First-principles data

Calculations on a surface Ni atom (bonded to 4 Si, and to F of the adsorbate; 0.1 Å above the adsorbate-free surface's top heavy atom) beside intact adsorbed MoF6 on bare, unpassivated NiSi(010) (space group No. 62, Pnma setting, b shortest) (θ = 0.89 nm⁻²) with r²SCAN ΔSCF on r²SCAN+rVV10 geometries (remark: its lab check passed, but had no case like this; the thin slab distorts; the surface is metastable, as it has a lower form; partly dissociated, with a bond stretched by over 18%; at best metastable, as a reacted form is lower) yield a ΔBE(Ni 2p3/2) vs. the substrate peak of -0.98 eV, a Ni 2p3/2 CLS in the initial-state approximation, relative to the substrate peak of -0.92 eV and a Ni 2p3/2 core-level shift from the substrate line (final-state part only) of -0.06 eV.